Task: estimate the revTPSS result for Ga3AlP4 [R3m].
Answer: hole conductivity effective mass (directional harmonic mean) 0.280 mₑ